Calculated properties

Q: What does DFT-HSE06 give for orthorhombic TiS2 in Pca21 (in the HfS2 lattice)?
A: The calculated E_gap is 1.17 eV.
When unstrained TiS2 (C6 (CdI2 type), P-3m1) is measured, the optical gap is 0.7 eV (298 K, near-stoichiometric, slightly Ti-rich).

Task: estimate the DFT-r2SCAN result for orthorhombic YGaAl2N4 in Pmm2.
Answer: volume per atom 12.3 Å³ per atom

Q: What does r2SCAN-L give for FeB-type HfSi?
A: The N(E) within ~0.2 eV of E_F is 0.218 states/eV per atom.

Task: estimate the DFT-HSE06 result for trigonal ordered Sc0.125Ga0.375Al0.5N in P3m1.
Answer: calculated E_gap 3.97 eV

Task: estimate the DFT-r2SCAN result for orthorhombic Y2MnV3Al4C2 in Fmmm (remark: not the ground state).
Answer: volume per atom 15.6 Å³ per atom

Task: estimate the DFT-PBEsol result for Hg5Se4Te in R3m (+2.4% uniaxial strain along [0001]).
Answer: strain-induced change in total energy 3.046 meV/atom and uniaxial tensile stress (negative in compression) 1.390 GPa

Task: estimate the DFT-r2SCAN result for monoclinic ordered Ba0.875Sr0.125Si2 in Pm.
Answer: calculated density 3.577 g/cm³, mean nearest-neighbour (NN) spacing 2.725 Å, cell parameter a 8.943 Å, unit cell dimension b 6.727 Å, unit-cell edge length c 11.56 Å and conventional-cell β 90.10 °

Q: What does SCAN give for cubic Sc3SnO in Pm-3m?
A: The N(E) within ~0.2 eV of E_F is 0.955 states/eV per atom.

Q: What does DFT-r2SCAN give for Cd4BeSe2Te3 in Imm2?
A: The hole eff. mass (directional harmonic avg.) is 0.274 m_0.

Task: estimate the DFT-HSE06 result for orthorhombic Zr2CSi in Pmn21.
Answer: calculated E_gap 0.00 eV

Q: What does MACE-MPA-0 (machine-learned potential) give for cubic NaMgSb in F-43m?
A: The longitudinal acoustic velocity (polycrystalline average) is 4.318 km s⁻¹, the polycrystalline transverse sound velocity is 2.210 km s⁻¹ and the Debye temperature derived from elastic moduli is 243.2 K.

Q: What does DFT-PBEsol give for Zr5Ga in Cmmm (remark: without LO-TO splitting)?
A: The highest optical phonon frequency at Γ is 190 cm-1.

Task: estimate the DFT-r2SCAN result for tetragonal TiCuAl4 in P4/mmm.
Answer: 300 K lattice-scattering resistivity in the basal plane 17.32 micro-ohm cm, phonon-limited electrical resistivity ρ_c at room temperature 27.24 micro-ohm cm, electron-phonon coupling constant λ 0.414 and electronic MFP λ_e (T = 300 K) 6.904 nm

Q: What does rVV10 give for 2H-TaS2 in P63/mmc (+3% uniaxial strain along [1-100])?
A: The N(E) within ~0.2 eV of E_F is 0.850 states/eV per atom, the strain-induced change in total energy is 8.958 meV/atom and the uniaxial tensile stress (negative in compression) is 4.833 GPa.

Task: estimate the DFT-PBEsol result for monoclinic ordered Sn0.2Si0.4Ge0.4 in Cm (pressurized to 1.5 GPa).
Answer: volume per atom 23.2 Å³ per atom

Q: What does DFT-PBEsol give for tetragonal ordered Mg0.25Hg0.25Zn0.5Se in I-42m?
A: The heat of formation is -0.67 eV per atom.